Simulation summary

* tetragonal TiRh<sub>4</sub>Zn<sub>2</sub>Si (space group P4/mmm): DFT (r2SCAN) 3p orbital population per Si atom (occupied states) 2.9, E<sub>F</sub>-referenced center of mass of the occupied Si 3p partial DOS -5.07 eV
* TmRh₃C (space group Pm3̄m): DFT (r2SCAN) 5d orbital population per Tm atom (occupied states) 1.9, E<sub>F</sub>-referenced center of mass of the occupied Tm 5d partial DOS -3.34 eV, 4d orbital population per Rh atom (occupied states) 8.1, E<sub>F</sub>-referenced center of mass of the occupied Rh 4d partial DOS -3.03 eV, 2p orbital population per C atom (occupied states) 3.1, E<sub>F</sub>-referenced center of mass of the occupied C 2p partial DOS -6.08 eV
* Zn2(O2)F4 (space group Cm): r2SCAN+rVV10 3d orbital population per Zn atom (occupied states) 10, DOS-weighted average of E − E<sub>VBM</sub> over occupied Zn 3d states -4.59 eV, 2p orbital population per O atom (occupied states) 3.7, DOS-weighted average of E − E<sub>VBM</sub> over occupied O 2p states -4.68 eV, 2p orbital population per F atom (occupied states) 5.8, DOS-weighted average of E − E<sub>VBM</sub> over occupied F 2p states -4.32 eV
* monoclinic Ba<sub>12</sub>Pd<sub>5</sub>Ag (space group C2/m): r2SCAN+rVV10 5p orbital population per Ba atom (occupied states) 6.0, E<sub>F</sub>-referenced center of mass of the occupied Ba 5p partial DOS -14.38 eV, 4d orbital population per Pd atom (occupied states) 9.7, E<sub>F</sub>-referenced center of mass of the occupied Pd 4d partial DOS -3.04 eV, 4d orbital population per Ag atom (occupied states) 9.9, E<sub>F</sub>-referenced center of mass of the occupied Ag 4d partial DOS -5.38 eV
* Ba3Ag2PuO9 (space group P-3m1): DFT (r2SCAN) 4d orbital population per Ag atom (occupied states) 9.2, E<sub>F</sub>-referenced center of mass of the occupied Ag 4d partial DOS -4.17 eV, 5p orbital population per Ba atom (occupied states) 5.9, E<sub>F</sub>-referenced center of mass of the occupied Ba 5p partial DOS -11.86 eV, 6d orbital population per Pu atom (occupied states) 1.7, E<sub>F</sub>-referenced center of mass of the occupied Pu 6d partial DOS -4.56 eV
* orthorhombic LaPdSn<sub>3</sub> (space group Pmn2<sub>1</sub>): DFT (r2SCAN) 5s orbital population per Sn atom (occupied states) 1.4, E<sub>F</sub>-referenced center of mass of the occupied Sn 5s partial DOS -7.42 eV, 5p orbital population per Sn atom (occupied states) 2.6, E<sub>F</sub>-referenced center of mass of the occupied Sn 5p partial DOS -2.80 eV
* monoclinic Sc<sub>2</sub>Fe<sub>17</sub>C<sub>2</sub> (space group C2/m): DFT (r2SCAN) 3d orbital population per Sc atom (occupied states) 1.8, E<sub>F</sub>-referenced center of mass of the occupied Sc 3d partial DOS -2.12 eV, 3d orbital population per Fe atom (occupied states) 6.7, E<sub>F</sub>-referenced center of mass of the occupied Fe 3d partial DOS -2.61 eV, 2p orbital population per C atom (occupied states) 3.5, E<sub>F</sub>-referenced center of mass of the occupied C 2p partial DOS -4.65 eV
* monoclinic C<sub>14</sub>H<sub>12</sub>Ag<sub>2</sub>N<sub>2</sub>O<sub>4</sub> (space group C2/c): r2SCAN+rVV10 2p orbital population per N atom (occupied states) 3.5, DOS-weighted average of E − E<sub>VBM</sub> over occupied N 2p states -5.16 eV, 1s orbital population per H atom (occupied states) 0.7, DOS-weighted average of E − E<sub>VBM</sub> over occupied H 1s states -6.07 eV
* L12 PuPb<sub>3</sub>: DFT (r2SCAN) 6p orbital population per Pb atom (occupied states) 2.2, E<sub>F</sub>-referenced center of mass of the occupied Pb 6p partial DOS -2.46 eV
* cubic YIr<sub>4</sub>In (space group F-43m): DFT (r2SCAN) 4d orbital population per Y atom (occupied states) 2.3, E<sub>F</sub>-referenced center of mass of the occupied Y 4d partial DOS -3.02 eV, 5d orbital population per Ir atom (occupied states) 7.9, E<sub>F</sub>-referenced center of mass of the occupied Ir 5d partial DOS -3.01 eV, 5s orbital population per In atom (occupied states) 1.1, E<sub>F</sub>-referenced center of mass of the occupied In 5s partial DOS -6.70 eV
* Ge3Br5F (space group Cm): r2SCAN+rVV10 4s orbital population per Ge atom (occupied states) 1.9, DOS-weighted average of E − E<sub>VBM</sub> over occupied Ge 4s states -5.83 eV, 4p orbital population per Ge atom (occupied states) 1.3, DOS-weighted average of E − E<sub>VBM</sub> over occupied Ge 4p states -2.96 eV, 4p orbital population per Br atom (occupied states) 5.3, DOS-weighted average of E − E<sub>VBM</sub> over occupied Br 4p states -2.09 eV
* triclinic C<sub>15</sub>H<sub>11</sub>ClO<sub>2</sub> (space group P-1): r2SCAN+rVV10 2p orbital population per C atom (occupied states) 2.8, DOS-weighted average of E − E<sub>VBM</sub> over occupied C 2p states -4.84 eV, 1s orbital population per H atom (occupied states) 0.7, DOS-weighted average of E − E<sub>VBM</sub> over occupied H 1s states -5.66 eV, 2p orbital population per O atom (occupied states) 4.5, DOS-weighted average of E − E<sub>VBM</sub> over occupied O 2p states -3.21 eV
* orthorhombic SrZnSi<sub>2</sub> (space group Cmcm): DFT (r2SCAN) 3d orbital population per Zn atom (occupied states) 9.9, E<sub>F</sub>-referenced center of mass of the occupied Zn 3d partial DOS -8.00 eV, 3p orbital population per Si atom (occupied states) 3.5, E<sub>F</sub>-referenced center of mass of the occupied Si 3p partial DOS -3.20 eV
* tetragonal Cu<sub>2</sub>AuGaSe<sub>4</sub> (space group I-42m): DFT (r2SCAN) 4p orbital population per Ga atom (occupied states) 1.7, 4p orbital population per Se atom (occupied states) 4.6, E<sub>F</sub>-referenced center of mass of the occupied Se 4p partial DOS -3.38 eV
* tetragonal Ca<sub>2</sub>PdPt<sub>4</sub>Sb<sub>3</sub> (space group P-4m2): DFT (r2SCAN) 5p orbital population per Sb atom (occupied states) 3.6, E<sub>F</sub>-referenced center of mass of the occupied Sb 5p partial DOS -4.18 eV
* tetragonal Ag<sub>2</sub>GeP<sub>2</sub> (space group I-42d): DFT (r2SCAN) 4d orbital population per Ag atom (occupied states) 9.8, E<sub>F</sub>-referenced center of mass of the occupied Ag 4d partial DOS -4.86 eV, 4s orbital population per Ge atom (occupied states) 1.3, E<sub>F</sub>-referenced center of mass of the occupied Ge 4s partial DOS -10.40 eV, 4p orbital population per Ge atom (occupied states) 2.5, 3p orbital population per P atom (occupied states) 3.9
* tetragonal ScGeNbO<sub>6</sub> (space group P4<sub>2</sub>nm): DFT (r2SCAN) 3d orbital population per Sc atom (occupied states) 1.1, DOS-weighted average of E − E<sub>VBM</sub> over occupied Sc 3d states -3.11 eV, 4s orbital population per Ge atom (occupied states) 0.6, DOS-weighted average of E − E<sub>VBM</sub> over occupied Ge 4s states -7.85 eV, 4p orbital population per Ge atom (occupied states) 0.9, DOS-weighted average of E − E<sub>VBM</sub> over occupied Ge 4p states -5.03 eV
* tetragonal MgZr<sub>2</sub>Zn<sub>2</sub> (space group P4/mbm): DFT (r2SCAN) 4d orbital population per Zr atom (occupied states) 3.6, E<sub>F</sub>-referenced center of mass of the occupied Zr 4d partial DOS -1.40 eV, 3d orbital population per Zn atom (occupied states) 9.9, E<sub>F</sub>-referenced center of mass of the occupied Zn 3d partial DOS -7.25 eV
* Rb2LiPuBr5 (space group Cmc21): r2SCAN+U 4p orbital population per Rb atom (occupied states) 6.0, DOS-weighted average of E − E<sub>VBM</sub> over occupied Rb 4p states -12.84 eV, 6d orbital population per Pu atom (occupied states) 1.1, DOS-weighted average of E − E<sub>VBM</sub> over occupied Pu 6d states -5.36 eV, 5f orbital population per Pu atom (occupied states) 6.0, DOS-weighted average of E − E<sub>VBM</sub> over occupied Pu 5f states -0.42 eV
* MgB4O7 (space group Cmcm): DFT (r2SCAN) 2p orbital population per B atom (occupied states) 1.1, DOS-weighted average of E − E<sub>VBM</sub> over occupied B 2p states -6.15 eV, 2p orbital population per O atom (occupied states) 5.0, DOS-weighted average of E − E<sub>VBM</sub> over occupied O 2p states -3.85 eV
* triclinic C<sub>15</sub>H<sub>13</sub>NO<sub>5</sub> (space group P1): r2SCAN+rVV10 2p orbital population per N atom (occupied states) 1.9, DOS-weighted average of E − E<sub>VBM</sub> over occupied N 2p states -7.90 eV
* triclinic C<sub>9</sub>H<sub>3</sub>BrOS<sub>2</sub> (space group P-1): r2SCAN+rVV10 3p orbital population per S atom (occupied states) 3.7, DOS-weighted average of E − E<sub>VBM</sub> over occupied S 3p states -3.71 eV, 4p orbital population per Br atom (occupied states) 5.0, DOS-weighted average of E − E<sub>VBM</sub> over occupied Br 4p states -2.87 eV
* Fr₂ScInF₆ (space group Fm3̄m): DFT (r2SCAN) 3d orbital population per Sc atom (occupied states) 1.1, DOS-weighted average of E − E<sub>VBM</sub> over occupied Sc 3d states -4.32 eV, 5s orbital population per In atom (occupied states) 1.8, DOS-weighted average of E − E<sub>VBM</sub> over occupied In 5s states -1.23 eV, 5p orbital population per In atom (occupied states) 0.5, DOS-weighted average of E − E<sub>VBM</sub> over occupied In 5p states -4.86 eV
* orthorhombic Y<sub>2</sub>In<sub>3</sub>Ge (space group Pmm2): DFT (r2SCAN) 4s orbital population per Ge atom (occupied states) 1.3, E<sub>F</sub>-referenced center of mass of the occupied Ge 4s partial DOS -8.93 eV, 4p orbital population per Ge atom (occupied states) 2.9, E<sub>F</sub>-referenced center of mass of the occupied Ge 4p partial DOS -3.12 eV
* monoclinic CH<sub>5</sub>ClNO<sub>3</sub>PZn (space group P2<sub>1</sub>/c): r2SCAN+rVV10 2p orbital population per C atom (occupied states) 3.2, DOS-weighted average of E − E<sub>VBM</sub> over occupied C 2p states -4.49 eV, 3p orbital population per P atom (occupied states) 1.2, DOS-weighted average of E − E<sub>VBM</sub> over occupied P 3p states -4.67 eV, 2p orbital population per O atom (occupied states) 5.1, DOS-weighted average of E − E<sub>VBM</sub> over occupied O 2p states -2.48 eV
* CuAsO2 (space group P-1): r2SCAN+rVV10 2p orbital population per O atom (occupied states) 4.9, DOS-weighted average of E − E<sub>VBM</sub> over occupied O 2p states -5.30 eV
* rhombohedral CaY<sub>2</sub>Sc (space group R3m): DFT (r2SCAN) 4d orbital population per Y atom (occupied states) 2.2, E<sub>F</sub>-referenced center of mass of the occupied Y 4d partial DOS -0.95 eV, 3d orbital population per Sc atom (occupied states) 1.7, E<sub>F</sub>-referenced center of mass of the occupied Sc 3d partial DOS -0.82 eV
* LiSrN (space group Pnma): DFT (r2SCAN) 2p orbital population per N atom (occupied states) 4.8, DOS-weighted average of E − E<sub>VBM</sub> over occupied N 2p states -0.84 eV
* CeTh4O10 (space group R-3m): DFT (r2SCAN) 5d orbital population per Ce atom (occupied states) 1.3, DOS-weighted average of E − E<sub>VBM</sub> over occupied Ce 5d states -2.38 eV, 4f orbital population per Ce atom (occupied states) 0.9, DOS-weighted average of E − E<sub>VBM</sub> over occupied Ce 4f states -0.92 eV, 6d orbital population per Th atom (occupied states) 1.3, DOS-weighted average of E − E<sub>VBM</sub> over occupied Th 6d states -2.53 eV
* triclinic ZnInGaTe<sub>2</sub>Se<sub>2</sub> (space group P1): r2SCAN+rVV10 3d orbital population per Zn atom (occupied states) 10, DOS-weighted average of E − E<sub>VBM</sub> over occupied Zn 3d states -6.68 eV, 5s orbital population per In atom (occupied states) 1.1, DOS-weighted average of E − E<sub>VBM</sub> over occupied In 5s states -5.93 eV, 5p orbital population per In atom (occupied states) 1.7, 4s orbital population per Ga atom (occupied states) 1.1
* trigonal Pt<sub>2</sub>Ga<sub>2</sub>Al (space group P-3m1): DFT (r2SCAN) 3p orbital population per Al atom (occupied states) 2.0, E<sub>F</sub>-referenced center of mass of the occupied Al 3p partial DOS -4.75 eV
* trigonal CrMnAlC (space group P-3m1): DFT (r2SCAN) 3d orbital population per Cr atom (occupied states) 5.2, E<sub>F</sub>-referenced center of mass of the occupied Cr 3d partial DOS -2.69 eV, 3d orbital population per Mn atom (occupied states) 5.7, E<sub>F</sub>-referenced center of mass of the occupied Mn 3d partial DOS -2.90 eV, 3p orbital population per Al atom (occupied states) 2.3, E<sub>F</sub>-referenced center of mass of the occupied Al 3p partial DOS -3.97 eV